Simulation summary

## an O vacancy near the interface of SiO2 on the polar faces of 4H-SiC, 0.7 Å into the amorphous SiO2 from interface 2, the C face, (000-1), of 4H-SiC against SiO2, at a site bonded to 1 C + 1 Si
r2SCAN results
remark: one site in one model; one charge is only metastable; the defect moves or rebonds away from this site; the same calculation in HSE06 missed its lab check
(0/-2) charge transition level above the VBM of 4H-SiC: 3.09 eV
(-1/-2) charge transition level above the VBM of 4H-SiC: 2.79 eV